First-principles data

When the (100) surface plane of Cd5 S1 Se4 (I$\bar{4}$, tetragonal) (4.8 Å film) is calculated with hybrid DFT (HSE06), the mean distance to the nearest neighbour is 2.500 Å, the distance between the film's outermost nuclei is 4.007 Å and the shortest distance between two atoms is 2.468 Å.
We ran PET-OMat-S (machine-learned potential) on Pd1 Ru4 Si5 (P4/mmm, tetragonal) and found that its elastic constant C44 is 51.64 GPa, its Poisson's ratio (Hill average) is 0.348, its longitudinal speed of sound in a polycrystal is 6.196 km/s, its transverse speed of sound in a polycrystal is 2.989 km/s and its elastic Debye temperature is 425.6 K.
When V$_{\mathrm{Pd}}$[0] (next to 4 Sb) in Ba1 P1 Pd2 Sb1 (I4/mmm, tetragonal) (30-atom cell, from the pure elements) is calculated with BLYP (remark: doubtful: it includes the strain energy of another functional's geometry), the formation energy is 0.69 eV.
We ran DFT (PBEsol) on the (010) surface plane of Au5 Cu6 Ni1 (Cmmm, orthorhombic) (17.5 Å film) and found that its work function is 5.01 eV.
We ran HISS+SOC on the (11$\bar{2}$0) surface plane of Al2 Ga3 P1 Sb4 (R3m, rhombohedral) (8.5 Å film) and found that its theoretical band gap is 1.50 eV.
When the (11$\bar{2}$0) surface plane of Au1 Cr1 Te2 (R$\bar{3}$m, rhombohedral) (7.9 Å film) is calculated with hybrid DFT (HSE06), the largest spin moment on one atom is 3.641 μB.
We ran DFT (PBEsol) on Pb$_{\mathrm{Ge}}$ in Ge1 Se5 Sn4 (I4, tetragonal) (1 in 4) and found that its substitution energy is -0.63 eV.
When Fe$_{\mathrm{Al}}$ in Al1 La1 Ni1 Pt1 (R3m, rhombohedral) (1 in 8) is calculated with DFT (r2SCAN) (remark: doubtful), the net spin moment of the cell is 2.852 μB.
We ran DFT (PBEsol) on Co1 Cr6 Ru1 (Pm$\bar{3}$, cubic) and found that its density of states within about 0.4 eV of the Fermi level is 1.380 states/eV per atom and its energy of mixing from Cr3Ru and Cr3Co in the Pm-3n structure is 11.32 meV/atom.
We ran DFT (PBEsol) on Pb substituting for Ta (site 2 of 2) in Ta5Nb3C8 (P4/mmm) (1 in 10) and found that its density of states within about 0.4 eV of the Fermi level is 0.338 states/eV per atom.
We ran DFT (r2SCAN) on Co1 Fe5 Mn2 (P$\bar{6}$m2, hexagonal) (remark: doubtful) and found that its volume is 12.7 Å³ per atom.
We ran DFT (PBEsol) on a neutral Hf vacancy (site 1 of 4) in a sheet of Hf4TiSSe9 (30-atom cell) (remark: doubtful) and found that its work function is 5.66 eV.
We ran DFT (r2SCAN) on Nb$_{\mathrm{Ge}}$ in Ga2 Ge1 O5 (Pnnm, orthorhombic) (1 in 4) and found that its lattice constant a is 8.132 Å, its lattice constant b is 8.437 Å, its lattice constant c is 5.880 Å, its mean distance from the doped site to its 4 nearest neighbours is 1.922 Å and its change in volume per atom is 2.620 %.
We ran hybrid DFT (HSE06) on V$_{\mathrm{Ga}}$[0] (site 1 of 3) in Au1 Ga4 La2 Rh3 (P$\bar{4}$m2, tetragonal) (30-atom cell, from the pure elements) (remark: doubtful: it includes the strain energy of another functional's geometry) and found that its formation energy is 1.45 eV.
We ran MACE-MPA-0 (machine-learned potential) on Sb substituting for Zn in BeZnSi2P4 (I-4) (1 in 4) and found that its substitution energy is 1.97 eV.
When V$_{\mathrm{Te}}$[0] (site 4 of 7) in Se1 Te7 Ti1 Zr3 (P3m1, trigonal) (36-atom cell, from the pure elements) is calculated with r2SCAN+D3(BJ)-ATM, the formation energy is 2.79 eV.
When As$_{\mathrm{S}}$ (site 3 of 4) in Pb7 S8 Sn1 (P4/mmm, tetragonal) (1 in 16) is calculated with DFT (LDA) (remark: doubtful: it includes the strain energy of another functional's geometry), the substitution energy is 1.79 eV.
When Al3 As4 In1 (Pmm2, orthorhombic) is calculated with hybrid DFT (HSE06), the theoretical widest gap near the Fermi level is 2.001 eV and the theoretical gap between filled and empty levels is 2.001 eV.
We ran DFT (PBEsol) on the (110) surface plane of Pd1 Pt3 W2 (Pmm2, orthorhombic) (9.0 Å film) and found that its surface energy is 2.34 J/m².
We ran DFT (r2SCAN) on Au$_{\mathrm{Pt}}$ (site 2 of 3) in Ca2 Ge3 Mg1 Pt4 (C222, orthorhombic) (1 in 12) (remark: doubtful: the cells may differ in a second way, such as a distortion that only some of them made, so their differences needn't come from the stated change) and found that its density of states within about 0.4 eV of the Fermi level is 0.472 states/eV per atom.
When Hg substituting for Sb in SbAsS3 (Pnma) (1 in 8) is calculated with DFT (LDA) (remark: doubtful: it includes the strain energy of another functional's geometry), the substitution energy is 1.37 eV.
When CsGdTe4 (P4/nbm) is calculated with CHGNet 0.3.0+D3(BJ) (machine-learned potential), the volume is 35.5 Å³ per atom.
We ran DFT (r2SCAN) on the (010) surface plane of Be1 Cd1 Se2 (Pmc2$_1$, orthorhombic) (20.9 Å film) and found that its electron affinity is 3.51 eV.
We ran vdW-DF2 on Mn2InTaO6 (R3) and found that its largest spin moment on one atom is 4.465 μB.
When Ag$_{\mathrm{Ti}}$[0] in Ag1 Al1 Ru1 Ti1 (I$\bar{4}$m2, tetragonal) (36-atom cell) is calculated with hybrid DFT (HSE06), the density of states within about 0.4 eV of the Fermi level is 0.324 states/eV per atom.
When Ti$_{\mathrm{Ga}}$[0] (site 1 of 2) in Ga5 Ti2 (P4/mbm, tetragonal) (42-atom cell) is calculated with hybrid DFT (HSE06), the density of states within about 0.4 eV of the Fermi level is 0.426 states/eV per atom.
We ran r2SCAN+SOC on the (001) surface of TaRu2 (I41/amd) (12.0 Å film) and found that its density of states within about 0.2 eV of the Fermi level is 0.868 states/eV per atom.
We ran DFT (LDA) on the (101) surface plane of Ge1 Hf4 Si1 (P4/mcc, tetragonal) (10.2 Å film) (remark: doubtful: it includes the strain energy of another functional's geometry) and found that its surface energy is 2.38 J/m².
We ran r2SCAN+SOC on a neutral Rh vacancy in Ta3V3Rh2 (R32) (32-atom cell, from the pure elements) and found that its formation energy is 5.13 eV.
When Ru$_{\mathrm{Rh}}$ in Al4 Co3 Rh1 (P4/mmm, tetragonal) (1 in 4) is calculated with DFT (PBEsol), the substitution energy is 0.71 eV.
We ran DFT (r2SCAN) on V$_{\mathrm{Ta}}$[0] in Co1 Ir1 Ta4 (P4/mcc, tetragonal) (24-atom cell, from the pure elements) and found that its formation energy is 3.62 eV.
We ran DFT (r2SCAN) on the (010) surface of Cs2SiH2F4 (C2/m) (11.8 Å film) and found that its electron affinity is 1.02 eV.